DFT results

Calculations on the reaction Si2H5* + H* → SiH2* + SiH4(g) (elimination from an adsorbed fragment; the group's SiH3 leaves with the other site's H, and its Si atom bonds to that site) at two bonded surface atoms (Si-Si2H5 and Si-H) on otherwise H-covered Si(110) (1.25 nm² cell) with HSE06-D3(BJ)//r2SCAN+rVV10 with a ωB97M-V cluster correction (remark: not checked against measurements; a lower path may exist) yield a barrier height ΔE‡ of 2.98 eV and a backward activation energy from the adsorbed product complex of 1.42 eV.
With HSE06-D3(BJ)//r2SCAN+rVV10, we obtain for the reaction O-Sn(NMe2)3* + OH → O-Sn(NMe2)2(NMeCH2)* + H2O (hydrogen abstraction by a radical; following O-H* + Sn(NMe2)4 → O-Sn(NMe2)3* + HNMe2; the grafted Sn is bonded to one O of the surface) on α-cristobalite SiO$_2$(101) surface with a single-silanol density of 4.9 nm⁻² (1.63 nm² cell) (remark: not checked against measurements; depends on whether the radical takes a hydrogen bond; the surface has already gained unpaired spins) an activation energy from the adsorbed state of 0.69 eV and an energetic span δE, max(E$_j$ − E$_i$) with state j after state i, desorption included of 0.70 eV.